First-principles data

PBE0-D3(BJ)//ωB97X-D3(BJ) predicts that the gas-phase oxidative addition Ir(hfac)(CO) + N2H4 → Ir(hfac)(NH2)2(CO) (hfac: hexafluoroacetylacetonate) (remark: the same calculation in ωB97M-V missed its lab check on transition metals' reaction enthalpies) has an enthalpy change from reactants to products at 298 K of -223.0 kJ/mol.
HSE gives a Rh$_\text{In}$ center in zinc-blende indium(III) phosphide (F-43m, no. 216) (remark: unreliable, as a larger cell changes the relaxation energy greatly) a d$_{FC}$ (electron capture, initial charge state +1) of 0.27 eV.